C28H12F4N4O2S2 [P-1], at 3 GPa by HSE06+D3 (remark: doubtful) -> hole mass (harmonic mean over directions) 1.184 m_e